DFT results

Q: What does PBEsol give for orthorhombic Ti3Ni3Cd2Si (Amm2) (remark: doubtful: the cell and its end members may not have kept one structure)?
A: The energy of mixing ΔE_mix (reference states: TiNiCd and TiNiSi, both in space group P-62m) is -26.32 meV/atom.